When ZrV$_{3}$S$_{6}$ (P6$_{3}$22, No. 182) is calculated with r²SCAN, the magnetic moment at the Zr site is 0.05 μB. We ran r²SCAN on Cu$_{3}$MnGa$_{2}$Se$_{6}$ (Fdd2, No. 43) and found that its magnetic moment at the Mn site is 4.10 μB. When Ca$_{4}$PuZr$_{3}$N$_{8}$ (R$\bar{3}$m, No. 166) is calculated with r²SCAN, the magnetic moment at the Pu site is 3.56 μB. When B2 plutonium monotelluride is calculated with r2SCAN+rVV10, the magnetic moment at the Pu site is 5.47 μB and the magnetic moment at the Te site is -0.11 μB. We ran r2SCAN+U on Na$_{2}$Li$_{2}$MnO$_{4}$ (C2/m, No. 12) and found that its magnetic moment at the Mn site is 2.69 μB. We ran r2SCAN+U on BaMn2O(PO4)2 (C2) and found that its magnetic moment at the Mn site is 3.26 μB. We ran r²SCAN on Y3FeCo6Ni2 (R-3m) and found that its magnetic moment at the Fe site is 2.79 μB, its magnetic moment at the Co site is 1.72 μB and its magnetic moment at the Ni site is 0.51 μB. When AgCuPd$_{2}$F$_{8}$ (P$\bar{1}$, No. 2) is calculated with r²SCAN, the magnetic moment at the Ag site is 0.09 μB and the magnetic moment at the Cu site is 0.73 μB. We ran r2SCAN+U+rVV10 on SnVBr$_{4}$ (P2/m, No. 10) and found that its magnetic moment at the V site is 2.61 μB. We ran r2SCAN+U on La2MnGaO6 (P21/c) and found that its magnetic moment at the Mn site is 3.33 μB. We ran r²SCAN on juangodoyite Na$_{2}$Cu(CO$_{3}$)$_{2}$ and found that its magnetic moment at the Cu site is 0.66 μB. When EuMg(CO3)2 (R-3) is calculated with r²SCAN, the magnetic moment at the Eu site is 6.79 μB. We ran r2SCAN+U on Bi$_{2}$MnInO$_{6}$ (P1, No. 1) and found that its magnetic moment at the Mn site is 3.36 μB. We ran r²SCAN on PdU2S4 (Fdd2) and found that its magnetic moment at the Pd site is -0.08 μB and its magnetic moment at the U site is 1.94 μB. When NiPd6Au2 (Fmmm) is calculated with r²SCAN, the magnetic moment at the Ni site is 1.27 μB and the magnetic moment at the Au site is 0.03 μB. When Tl$_{3}$Cu$_{2}$NiBr$_{9}$ (P$\bar{3}$m1, No. 164) is calculated with r2SCAN+U+rVV10, the magnetic moment at the Cu site is -0.33 μB and the magnetic moment at the Ni site is 1.47 μB. We ran r²SCAN on Rb3CmO4 (P2/c) and found that its Cm magnetic moment is 5.07 μB. We ran r²SCAN on CeIr3B2 (P6/mmm) and found that its magnetic moment at the Ce site is 0.86 μB and its magnetic moment at the Ir site is -0.04 μB. When Y2VO5 (C2/c) is calculated with r2SCAN+U, the magnetic moment at the V site is 0.71 μB. We ran r2SCAN+rVV10 on C$_{10}$H$_{14}$CuO$_{4}$ (P2$_{1}$/c, No. 14) and found that its magnetic moment at the Cu site is 0.64 μB. We ran r²SCAN on CmSiS$_{3}$ (P2$_{1}$/c, No. 14) and found that its Cm magnetic moment is 6.74 μB. We ran r2SCAN+U on CaTaWO$_{6}$ (P4$_{2}$nm, No. 102) and found that its magnetic moment at the Ta site is 0.03 μB and its magnetic moment at the W site is 0.43 μB. When CuNiCrO$_{4}$ (Imma, No. 74) is calculated with r2SCAN+U, the magnetic moment at the Cu site is -0.67 μB, the magnetic moment at the Ni site is 1.44 μB and the magnetic moment at the Cr site is 2.20 μB. When HfTi$_{5}$Mn$_{4}$ (P4/mmm, No. 123) is calculated with r²SCAN, the magnetic moment at the Hf site is 0.11 μB. We ran r²SCAN on ZrTiZnAl (P4mm, No. 99) and found that its magnetic moment at the Zr site is 0.05 μB and its magnetic moment at the Ti site is 0.75 μB. When TiTaFe$_{4}$ (P$\bar{3}$m1, No. 164) is calculated with r²SCAN, the magnetic moment at the Ti site is -0.97 μB and the magnetic moment at the Ta site is -0.32 μB. We ran r2SCAN+U on LaTiSi$_{2}$O$_{7}$ (C2, No. 5) and found that its magnetic moment at the Ti site is 0.71 μB. We ran r2SCAN+U on Tl$_{3}$NpBr$_{6}$ (P2$_{1}$/c, No. 14) and found that its magnetic moment at the Np site is 3.77 μB. We ran r²SCAN on Sr$_{2}$RhPt$_{3}$Ge$_{4}$ (P$\bar{4}$m2, No. 115) and found that its magnetic moment at the Rh site is 0.20 μB. When Y$_{2}$Co$_{3}$Al (R$\bar{3}$m, No. 166) is calculated with r²SCAN, the magnetic moment at the Y site is -0.21 μB and the magnetic moment at the Co site is 1.72 μB. We ran r²SCAN on CrNi$_{8}$ (I4/mmm, No. 139) and found that its magnetic moment at the Cr site is 2.40 μB. When LiCaPuF8 (C2) is calculated with r2SCAN+U, the magnetic moment at the Pu site is 2.71 μB.